DFT results

Task: estimate the r2SCAN result for an O vacancy near the amorphous SiO2/β-Ga2O3(-201) interface (a-SiO2 side, 4.2 Å from interface 2, site with 2 Si nearest neighbors) (remark: one site in one model; shallow levels aren't counted).
Answer: stable charge with the Fermi level at the VBM of β-Ga2O3 2 e and stable defect charge with Fermi energy at the conduction band bottom of β-Ga2O3 0.00 e